When Ta4In (001) [I4/m, no. 87] (slab thickness = 6.9 Å) is calculated with HSE (remark: doubtful: it includes the strain energy of another functional's geometry), the surface energy σ is 2.6 J/m^2.
When the (100) surface of ScTe4 [P4/mcc] (12.6 Å film) is calculated with PET-MAD-S 1.6 (machine-learned potential), the surface energy σ is 0.2 J/m^2.
When LaNi2GeN (100) [Cmcm, no. 63] (slab thickness = 5.5 Å) is calculated with HSE (remark: doubtful: it includes the strain energy of another functional's geometry), the surface energy σ is 1.7 J/m^2.
When the (001) surface of Ag4Zn2Ga5 [C2/m] (12.6 Å film) is calculated with HSE (remark: doubtful: it includes the strain energy of another functional's geometry), the surface energy σ is 0.9 J/m^2.
When the (110) surface of Co2NiGa3 [P4/mmm] (7.9 Å film) is calculated with GGA-PBEsol, the surface energy σ is 1.7 J/m^2.
When the (100) surface of MgZn2S2Te [Imm2] (4.0 Å film) is calculated with r2SCAN+D4, the surface energy σ is 0.4 J/m^2.
When YO2 (010) [C2/m, no. 12] (slab thickness = 9.3 Å) is calculated with SevenNet-0 (machine-learned potential), the surface energy σ is 1.1 J/m^2.
We ran r2SCAN+SOC on CuSnBiTe3 (010) [P21/m, no. 11] (slab thickness = 8.5 Å) (remark: doubtful: it includes the strain energy of another functional's geometry) and found that its surface energy σ is 0.2 J/m^2.
We ran r²SCAN on Mg2Rh (110) [I4/mmm, no. 139] (slab thickness = 11.2 Å) and found that its surface energy σ is 1.5 J/m^2.
We ran r²SCAN on HfNbTi2C4 (010) [Cm, no. 8] (slab thickness = 7.8 Å) and found that its surface energy σ is 3.6 J/m^2.
We ran HSE on the (10-10) surface of La3Pd2CuIn3 [P-62m] (19.7 Å film) (remark: doubtful: it includes the strain energy of another functional's geometry) and found that its surface energy σ is 1.1 J/m^2.
We ran r2SCAN+rVV10 on Ba2NiZn (11-20) [R3m, no. 160] (slab thickness = 6.5 Å) and found that its surface energy σ is 0.6 J/m^2.